Simulation summary

orthorhombic PrInO₃ (Pnma) | HSE06 hybrid DFT (remark: 4f levels left out) | calculated direct band gap: 4.22 eV | calculated band gap with SOC: 4.22 eV